DFT results

crystal	case	functional	remark	result
antimony-doped GaAs (F-43m) with a dopant concentration of 6.9×10²⁰ atoms/cm³ (3.12% of the arsenic replaced)	periodic array of neutral dopants, at the undoped r2SCAN lattice, no spin-orbit coupling	HSE06 on r²SCAN geometries	not checked against measurements	position of the L conduction-band minimum relative to Ec before doping 0.411 eV; change with doping in the height of the L valley above the conduction band edge -0.014 eV
GaSb (space group F-43m) doped with O to 1.1×10²¹ cm⁻³ (6.25% substitution of Sb)	periodic array of neutral dopants, at the undoped r2SCAN+rVV10 lattice, site symmetry 3m, no spin-orbit coupling	LAK on r²SCAN geometries	not checked against measurements; another form is close in energy, and other methods may prefer it; its carriers are neither clearly free nor bound	position of the L conduction-band minimum relative to Ec before doping 0.132 eV; Δ-valley energy at 0.81 Γ–X relative to the CBM (undoped) 0.467 eV
AlSb (F-43m) with Sn on 6.25% of the Al sites (1.1×10²¹ cm⁻³)	periodic array of neutral dopants, at the undoped r2SCAN+rVV10 lattice, no spin-orbit coupling	LAK on r²SCAN geometries	not checked against measurements; its carriers are neither clearly free nor bound	position of the L conduction-band minimum relative to Ec before doping 0.216 eV; conduction valley offset ΔEΓ from the band edge (undoped host) 0.706 eV